DFT results

Crystal & System & Functional & Remark & ¹⁷O quadrupole coupling C_Q (eQV_zz/h) [MHz] & EFG asymmetry parameter η \\
\hline
a-InGaZnO4 at a low density of 4.75 g/cm³ & O atom (bonded to 2 In and 1 Zn; 3.20 Å from the defect) at interstitial H (charge -1; as a hydroxyl; nearest metals Ga at 2.3 Å, Zn at 2.4 Å, In at 2.6 Å, Zn at 2.9 Å and In at 3.0 Å) & r2SCAN meta-GGA & such values missed their lab check; a learned potential made the glass; metals trap two of the electrons, and in HSE06 such forms are almost never as stable as charge +1 & 5.36 & 0.51 \\